Calculated properties

## MoZr₄ (space group P-1, no. 2)
r²SCAN, from the optical spectrum results
ωp,intra: 3.34 eV

## In₂Sb₄Te (space group R-3m, no. 166)
r²SCAN, from the optical spectrum results
ωp,intra: 2.91 eV